First-principles data

## InGa2P3 (Cm), +2.25% uniaxial strain along [100], other dimensions held
DFT (LDA) results
reciprocal of the direction-averaged inverse hole effective mass: 0.196 m_e
E_strained − E_unstrained: 4.930 meV/atom
uniaxial normal stress (compression negative): 3.231 GPa

## rhombohedral MoS2, under 2 GPa
PBE+D3(BJ) results
lattice parameter a: 3.136 Å
c lattice constant: 17.51 Å
crystallographic density Dx: 5.344 g/cm3
mean distance to the closest neighbouring atom: 2.392 Å
minimum first-shell coordination distance d_min of Mo: 2.391 Å
maximum first-shell Mo–neighbour separation r_max: 2.393 Å
measured: MoS2 (3R, R3m) at ambient pressure: density = 5.0098 g/cm³ (single crystal); MoS2 (α (rhombohedral, hR3), R3m) at ambient pressure: a = 3.163, c = 18.37 Å

## Cd4STe3 (P-4m2)
PBEsol+D3(BJ) results
remark: doubtful: it includes the strain energy of another functional's geometry
formation enthalpy: -0.3 eV atom⁻¹

## SrCaZr2O6 (I-42m)
DFT (r2SCAN) results
computed E_gap: 4.3 eV